Calculated properties

Q: What does DFT (r2SCAN) give for CdHg<sub>2</sub>MgSe<sub>4</sub> (P3m1, No. 156) (-1% biaxial strain in the (0001) plane)?
A: The strain component in the direction normal to (0001) is 0.903 %.

Q: What does rev-vdW-DF2 give for PbSiP2 (P3m1) (-3% biaxial strain in the (0001) plane)?
A: The strain component in the direction normal to (0001) is 0.744 %.

Q: What does r2SCAN+rVV10 give for As<sub>2</sub>Ga<sub>2</sub>S<sub>3</sub>Te<sub>3</sub> (R3m, No. 160) (+0.5% biaxial strain in the (0001) plane)?
A: The strain component in the direction normal to (0001) is -0.519 %.

Q: What does DFT (r2SCAN) give for Ga<sub>2</sub>SeY<sub>2</sub> (R-3m, No. 166) (-1.5% biaxial strain in the (0001) plane)?
A: The strain component in the direction normal to (0001) is 1.145 %.

Q: What does hybrid DFT (HSE06) give for CdPb<sub>3</sub>Te<sub>4</sub> (R-3m, No. 166) (+2.4% biaxial strain in the (0001) plane)?
A: The strain component in the direction normal to (0001) is -2.513 %.

Q: What does DFT (r2SCAN) give for AlIn<sub>6</sub>P<sub>5</sub>Sb<sub>2</sub> (R3m, No. 160) (-2.4% biaxial strain in the (0001) plane)?
A: The strain component in the direction normal to (0001) is 1.382 %.

Q: What does r2SCAN+rVV10 give for Se<sub>2</sub>Te<sub>4</sub>Ti<sub>2</sub>Zr (P3m1, No. 156) (-0.8% biaxial strain in the (0001) plane)?
A: The strain component in the direction normal to (0001) is 0.550 %.

Q: What does hybrid DFT (HSE06) give for Pb5Mg2Se2Te5 (R3m) (+0.5% biaxial strain in the (0001) plane)?
A: The strain component in the direction normal to (0001) is -0.478 %.

Q: What does r2SCAN+rVV10 give for CrP2Se6 (R3) (-1.5% biaxial strain in the (0001) plane)?
A: The strain component in the direction normal to (0001) is 0.730 %.

Q: What does DFT (r2SCAN) give for GaInP<sub>2</sub> (P3m1, No. 156) (-3% biaxial strain in the (0001) plane)?
A: The strain component in the direction normal to (0001) is 1.368 %.

Q: What does DFT (r2SCAN) give for BaO<sub>9</sub>Sr<sub>2</sub>Ti<sub>3</sub> (P-3m1, No. 164) (+2.4% biaxial strain in the (0001) plane)?
A: The strain component in the direction normal to (0001) is -1.303 %.

Q: What does rev-vdW-DF2 give for S<sub>2</sub>Se<sub>2</sub>VZr (P-3m1, No. 164) (-1% biaxial strain in the (0001) plane)?
A: The strain component in the direction normal to (0001) is 0.427 %.

Task: estimate the HSE06+D3 result for Ga<sub>2</sub>Mg<sub>2</sub>S<sub>5</sub> (P-3m1, No. 164) (-1% biaxial strain in the (0001) plane).
Answer: strain component in the direction normal to (0001) 0.431 %

Q: What does hybrid DFT (HSE06) give for BiS<sub>3</sub>Sc (R3c, No. 161) (-2% biaxial strain in the (0001) plane)?
A: The strain component in the direction normal to (0001) is 2.053 %.

Q: What does r2SCAN+D3(BJ) give for 2H-TaS2 (P63/mmc) (+0.5% biaxial strain in the (0001) plane)?
A: The strain component in the direction normal to (0001) is -0.130 %.

Task: estimate the DFT (r2SCAN) result for Al<sub>3</sub>CoIrNiZr<sub>3</sub> (P-6, No. 174) (+1.2% biaxial strain in the (0001) plane).
Answer: strain component in the direction normal to (0001) -1.703 %